Computed values

hexagonal NbN in P-6m2, Cr at an interstitial site (Cr$_\text{i}$) by optB86b-vdW on r2SCAN geometries (remark: not checked against measurements) => dissolution energy of Cr, referenced to bulk Cr 7.44 eV